Calculated properties

InSbSTe2 (space group R3m) by SevenNet-0+D3(BJ) (machine-learned potential) -> single-crystal elastic constant C44 4.24 GPa, VRH Poisson's ratio 0.416
C2 Si1 V1 (space group P3m1, trigonal) by SevenNet-0 (machine-learned potential) -> single-crystal elastic constant C44 41.87 GPa, VRH Poisson's ratio 0.373, polycrystalline longitudinal elastic wave velocity vl 8.246 km/s, S-wave velocity of the polycrystalline material 3.705 km/s, elastic Debye temperature θD 564.9 K